| Formula | Symmetry | Method | K0 [GPa] | experimental value |
|---|---|---|---|---|
| YAlSc4N6 | Cm | PET-OMat-S (machine-learned potential) | 184 | - |
| GeSiS4 | I-4 | MACE-MPA-0 (machine-learned potential) | 23 | - |
| Cs2CdCl2F2 | I4/mmm, tetragonal | PBE | 20 | - |
| ordered Hf0.75Ti0.25C | P4/mmm, tetragonal | PET-MAD-S 1.6 (machine-learned potential) | 220 | - |
| Hf2CN | P4/mmm, tetragonal | r2SCAN | 266 | - |
| ordered Mg0.5Zn0.5F2 | P-421m, tetragonal | SevenNet-l3i5 (machine-learned potential) | 94 | - |
| rocksalt HfC | - | PBE | 235 | bulk modulus 242 GPa (B1 NaCl, 298 K) |
| ordered Hf0.2Ti0.8N | I4/m, tetragonal | PET-OMat-S (machine-learned potential) | 264 | - |
| Ga3Te2Se | Cm, monoclinic | MACE-MPA-0+D3(BJ) (machine-learned potential) | 25 | - |
| Al4GeO8 | C2/m, monoclinic | MACE-MPA-0+D3(BJ) (machine-learned potential) | 172 | - |
| In3Ga3As4PSb | Pm, monoclinic | PET-OMat-S (machine-learned potential) | 52 | - |
| Ga2AlP2As | P3m1, trigonal | LDA | 84 | - |
| RbKTiCl6 | F-43m | PET-MAD-S 1.6 (machine-learned potential) | 15 | - |
| HfGeO4 | Cmmm | MACE-MPA-0+D3(BJ) (machine-learned potential) | 202 | HfGeO4 (I41/a): bulk modulus 242 GPa |
| ordered Mg0.5Zn0.5O | Pmc21, orthorhombic | SevenNet-l3i5 (machine-learned potential) | 120 | - |
| TaNbWP3 | Amm2, orthorhombic | SevenNet-0 (machine-learned potential) | 198 | - |